First-principles data

HSE06 run on monoclinic Zr4CoRh5Sn4 [Pm] finished: spin polarisation near the Fermi level = 64.71 %, largest spin moment on one atom = 1.619 μB
PBEsol run on tetragonal FeSbO4 [I41md], fixed FeBiO4 cell (remark: doubtful: two programs disagree under PBEsol) finished: spin polarisation near the Fermi level = -63.12 %
r2SCAN run on trigonal BaScRhO6 [P-31c] (remark: doubtful: the average over energy may be far from the value at the Fermi level itself, and can even change the other way) finished: spin polarisation near the Fermi level = 28.04 %
PBEsol run on Mo3CrN4 [R-3m] finished: spin polarisation near the Fermi level = 28.81 %
r2SCAN run on tetragonal Mn2AgSnSe4 [I-42m] (remark: doubtful: the cells may be in different spin or electronic states, so their differences needn't come from the stated change) finished: spin polarisation near the Fermi level = -0.33 %